Q: What does r²SCAN give for the Σ99 (771)[1-10] symmetric tilt grain boundary in fcc Au (remark: this method missed its lab check; a lower structure may exist; may depend on the cell's size)?
A: The specific grain boundary energy is 0.268 J m⁻² and the excess volume per unit interface area is 0.25 angstrom.

Task: estimate the r²SCAN+rVV10 result for CH$_2$F$_2$ adsorbed on the clean TiN(100) surface (adsorbed without dissociation, 0.86/nm²) (remark: the program warned about an electronic state).
Answer: Q$_{Bader}$(adsorbate), net -0.05 e and Δφ upon adsorption -0.55 eV

Task: estimate the detailed balance with unit sticking on optB88-vdW//rev-vdW-DF2 result for atomic I adsorbed on Ir(111) (remark: the same calculation in rev-vdW-DF2 missed its lab check on binding energies).
Answer: log10 of the desorption rate constant in s⁻¹ at 200 °C -17.5, log10 of the desorption rate constant in s⁻¹ at 300 °C -12.0 and log10 of the desorption rate constant in s⁻¹ at 400 °C -8.1

Q: What does HSE give for oxygen interstitial close to the amorphous HfO$_2$/amorphous InGaZn$_4$O$_7$ interface (2.8 Å into the amorphous InGaZn4O7 from interface 1, bonded to 1 In + 1 O + 1 Zn at charge +1, bonded to 1 Ga + 3 Zn at charge -2, Fermi level at the VBM of amorphous InGaZn4O7, against O2 molecules) (remark: one site in one model; not checked against measurements)?
A: The formation energy of the defect with charge q = +1 is 0.10 eV and the formation energy of the defect with charge q = 0 is 0.92 eV.

Task: estimate the r²SCAN result for CaF2-type PtAl$_2$ (remark: not checked against measurements).
Answer: specific Sharvin conductance, (001) plane 0.926 ×10¹⁵ S/m², specific Sharvin conductance, (110) plane 0.898 ×10¹⁵ S/m², specific Sharvin conductance, (111) plane 0.928 ×10¹⁵ S/m² and average Sharvin conductance per unit area over all plane orientations 0.917 ×10¹⁵ S/m²

Task: estimate the DD-r²SCAN result for Ca on Al's site in alpha-Al2O3 in R-3c (net spin 1 μB at charge 0 and 0 μB at charge -1).
Answer: configuration-coordinate difference ΔQ between the q = 0 and q = -1 equilibrium geometries 1.75 amu^½ Å and max. atomic displacement, 0/-1 0.17 angstrom

Task: estimate the detailed balance with unit sticking on RPBE//rev-vdW-DF2 result for CH3NH2 adsorbed on Sc/Si-terminated ScSi(010) (axes c < a < b) (remark: the same calculation in rev-vdW-DF2 missed its lab check on binding energies; the program warned about an electronic state).
Answer: log10 of the desorption rate constant in s⁻¹ at 200 °C 9.9, log10 of the desorption rate constant in s⁻¹ at 300 °C 10.9 and log10 of the desorption rate constant in s⁻¹ at 400 °C 11.5

Q: What does GGA-PBEsol give for Ga-doped, O-deficient tetragonal Hf$_{0.5}$Zr$_{0.5}$O$_2$ (P42/nmc) with Ga on 6.25% of cation sites and compensating vacancies on 1.56% of O sites (polar-phase (001) in-plane lattice, ε$_∥$ = -1%, this phase in its lowest-energy epitaxial orientation, single quasirandom Hf$_{15}$Zr$_{15}$Ga$_2$O$_{63}$ supercell) (remark: not checked against measurements)?
A: The shortest axis of the pseudocubic unit cell is 4.973 angstrom, the length of the middle pseudocubic axis is 5.068 angstrom and the longest pseudocubic axis is 5.183 angstrom.

Task: estimate the LDA on r²SCAN+rVV10 geometries result for the 180° domain wall on (100) in polar orthorhombic (Pca21) HfO$_2$ (+2% biaxial strain orthogonal to the polarization axis, tetragonal pattern maintained and polar layers in register) (remark: not checked against measurements).
Answer: domain-wall energy 232.7 mJ/m² and barrier for the whole wall to move one step, with oxygen staying in its cation tetrahedron 146.0 mJ/m²

Q: What does harmonic transition-state theory on rev-vdW-DF2 give for the dissociation of adsorbed SiCl$_2$ into adsorbed SiCl and Cl on Si-precovered Mo(110) (14.3 Si atoms per nm²) (surface cell area 1.12 nm²) (remark: this method missed its lab check on clean surfaces' barriers)?
A: The log10 k$_b$ (s⁻¹ per site, unit coverages) at 300 °C is 5.9 and the reactive sticking coefficient at 300 °C (log10) is 0.0.

Q: What does r²SCAN+rVV10 give for a (110)-cut slab of B1-MgO (Fm-3m) with 10 cationic layers and vacuum on both sides (2×2 surface unit cell, area 50 Å², H$_2$O adsorbed on both sides, 1 on each) (remark: not checked against measurements)?
A: The average surface M–O_4c bond length is 2.02 angstrom, the ⟨q$_{Bader}$⟩ of surface O_4c is -1.63 e, the average bond length of surface OH bridging 2 metal atoms is 1.99 angstrom, the mean QTAIM charge of surface OH with 2 nearest-neighbour cations is -0.83 e, the average bond length of surface OH bridging 3 metal atoms is 2.08 angstrom and the mean QTAIM charge of surface OH with 3 nearest-neighbour cations is -0.87 e.

Task: estimate the B2GP-PLYP-D3(BJ)//ωB97X-D3(BJ) result for the H⁺ + CHCHCN + 2e⁻ channel in electron ionization of gaseous CH$_2$=CHCN (parent molecule: acrylonitrile) (remark: this method's mean absolute error is over its lab check's limit).
Answer: thermodynamic threshold energy at 0 K 18.37 eV

Q: What does r²SCAN+rVV10//rev-vdW-DF2 give for the formation of CH$_2$CC* and H* from CH$_3$CC* on the Mo/N-terminated β-Mo$_2$N(001) slab (remark: the same calculation in rev-vdW-DF2 missed its lab check)?
A: The activation energy (E$_a$) relative to the adsorbed reactant state is 0.33 eV.

Q: What does ωB97M-V//ωB97X-D3(BJ) give for gaseous MnH(CO)2 (name: dicarbonylhydridomanganese) (remark: a ground state's spin is unsure)?
A: The quintet-to-triplet electronic energy change is 0.52 eV.

Task: estimate the r²SCAN molecular dynamics result for the recoil ejection of GeH from the surface of Si0.5Ge0.5(100)-(2×1), with one H on each dimer atom (kick 25° from the outward normal at a random open azimuth to the group GeH as a whole, which has 2 Ge-Ge and 1 Ge-Si bonds to the surface and whose Ge lies 1.45 Å below the highest atom, 1.22 nm² cell at 0 K, one trajectory after a recoil of 8.49 eV).
Answer: vertical displacement of GeH at 156.62 fs 3.51 angstrom and vertical displacement of GeH at 196.4 fs 4.00 angstrom

Task: estimate the r²SCAN+rVV10 result for a top Ga atom (originally bonded to 3 F and 2 O) carrying 1 acnac (the surface has 1 F fewer; acnac = 4-iminopent-2-en-2-olate) on fluorinated β-Ga$_2$O$_3$(010) with 11.6 F/nm² (1.37 nm² surface cell) (remark: the surface is metastable, as it has a lower form).
Answer: Bader charge of the Ga atom 2.05 e, total net charge on the ligands (Bader) -0.44 e, outward movement of the Ga atom 0.01 angstrom, length of the shortest bond between Ga and a surface atom 1.84 angstrom and CN of Ga to the surface (remaining bonds, excluding ligands) 4

Task: estimate the LAK on r²SCAN geometries result for an O atom (bonded to 2 In and 1 Zn at 2.00 to 2.09 Å) in amorphous InGaZnO4 of low density (4.75 g/cm³) (defect-free, quenched sample 6) (remark: such values missed their lab check; a learned potential made the glass).
Answer: C_Q (e²qQ/h) of ¹⁷O 4.38 MHz

Q: What does CCSD(T)//ωB97X-D3(BJ) give for the gas-phase conversion of SiCl(CH$_3$)$_3$ to CH$_3$Si(CH$_3$)$_2$SiH$_3$ via silylation by Si$_2$H$_6$ with release of SiH$_3$Cl (remark: not checked against measurements)?
A: The reaction enthalpy ΔH$_r$ (298 K) is 30.1 kJ/mol.

Task: estimate the scalar-relativistic ωB97M-V result for the He–Y pair (neutral atoms, isolated) (lowest electronic state found, unrestricted calculation) (remark: unlike r2SCAN's).
Answer: net number of unpaired spins at a separation of 0.9 Å 1

Q: What does DD-PBE0 give for a self-trapped hole center in the peroxide configuration (q = +2) in amorphous In-Ga-Zn oxide (5:1:6 cation ratio) (on atoms within a few Å of an O site at the top of the valence band, originally bonded to Ga at 1.90 Å, Zn at 1.95 Å, Zn at 2.07 Å, In at 2.33 Å, Fermi level at the conduction band minimum, against the perfect film) (remark: a learned potential made the glass; not checked against measurements, and a related check on crystals missed; one site in one model)?
A: The formation energy at charge +2 is 3.42 eV.

Q: What does PBEsol ΔSCF on r²SCAN+rVV10 geometries give for an O atom (bonded to C and Si, and to Si of the surface) of intact adsorbed SiMe3(OMe) on bare CoSi$_2$(111) slab whose topmost trilayer is Si–Co–Si (surface coverage 0.91 nm⁻²) (remark: not checked against measurements)?
A: The core-level O 1s binding-energy shift (relative to O bonded to C and Si in gaseous SiMe3(OMe), after adding the adsorbate-free surface's work function) is 0.71 eV.

Task: estimate the r²SCAN result for the asymmetric 105° grain boundary (-1 -7 0)/(0 0 1) in C49 ZrSi2.
Answer: excess volume per unit interface area 0.14 angstrom, shortest Si-Si contact 2.26 angstrom, nearest-neighbor Si-Zr distance (shortest) 2.66 angstrom and shortest Zr-Zr contact 3.51 angstrom

Q: What does transition-state theory on optB88-vdW//r²SCAN+rVV10 give for the reaction Hf(NMe2)4 → HfC4H12N2* + C2H6N* + C2H6N* (Hf(NMe2)4 = tetrakis(dimethylamido)hafnium) at a full inhibitor layer of butanethiol (bound by BuSH → C4H9S* + H*; 0.7 per nm²) on amorphous SiO$_2$ after drying, with exposed, strained Si and a free OH coverage of 1.4 per nm² (A = 1.45 nm², P = 10 Pa) (remark: not checked against measurements; an unconfirmed saddle; one patch of a glass that a learned potential made; the slab has a lower form; with estimated vibrations)?
A: The lg(k/s⁻¹) for the reaction starting from the adsorbed state, 250 °C is 3.2.

Q: What does scalar-relativistic r²SCAN give for the Se–Pd pair (neutral atoms, isolated) (in the lowest electronic state located)?
A: The ΔE from the lowest to the next-lowest electronic configuration found at R = 1.4 Å is 0.88 eV, the ΔE from the lowest to the next-lowest electronic configuration found at R = 1.5 Å is 0.98 eV, the ΔE from the lowest to the next-lowest electronic configuration found at R = 1.6 Å is 0.99 eV, the ΔE from the lowest to the next-lowest electronic configuration found at R = 1.8 Å is 0.87 eV and the ΔE from the lowest to the next-lowest electronic configuration found at R = 2 Å is 0.68 eV.